{"formula": "cobalt arsenide sulfide", "sg": "P2₁3", "xc": "HSE06 + SOC", "Seebeck coefficient S of the undoped material at 900 K [uV/K]": 656}
{"formula": "MgHg2CdTe4", "sg": "I-42m", "xc": "r2SCAN + SOC", "remark": "The undoped crystal's own electrons and holes change the coefficient by 10 μV/K or more up to 10¹⁸ per cm³ at 600 K and up to 10¹⁹ at 900 K, and the second set's often at heavier doping and lower temperature too. Those values, of which some even have their sign reversed, hang on the gap, and on giving electrons and holes the same relaxation time. r2SCAN usually makes a gap too narrow. HSE06 gives these bands a gap of 0.85 eV", "intrinsic Seebeck coefficient along the a axis at room temperature [uV/K]": -668, "intrinsic Seebeck coefficient along the a axis at 600 K [uV/K]": -322, "intrinsic Seebeck coefficient along the a axis at 900 K [uV/K]": -212, "c-axis Seebeck coefficient α_c (undoped, T = 300 K) [uV/K]": -650, "c-axis Seebeck coefficient α_c (undoped, T = 600 K) [uV/K]": -311, "c-axis Seebeck coefficient α_c (undoped, T = 900 K) [uV/K]": -204}
{"formula": "As₂Ba₂Zn", "sg": "Ibam", "xc": "r2SCAN + SOC", "remark": "The undoped crystal's own electrons and holes change the coefficient by 10 μV/K or more up to 10¹⁹ per cm³ at 900 K, and the second set's often at heavier doping and lower temperature too. Those values hang on the gap, and on giving electrons and holes the same relaxation time. r2SCAN usually makes a gap too narrow. HSE06 gives these bands a gap of 1.11 eV", "Seebeck coefficient S of the undoped material at 600 K [uV/K]": -11, "Seebeck coefficient S of the undoped material at 900 K [uV/K]": -2}
{"formula": "AgGaTe₄Zn₂", "sg": "I4̄2m", "xc": "r2SCAN + SOC", "intrinsic Seebeck coefficient along the a axis at 600 K [uV/K]": -557, "intrinsic Seebeck coefficient along the a axis at 900 K [uV/K]": -347, "c-axis Seebeck coefficient α_c (undoped, T = 600 K) [uV/K]": -554, "c-axis Seebeck coefficient α_c (undoped, T = 900 K) [uV/K]": -336}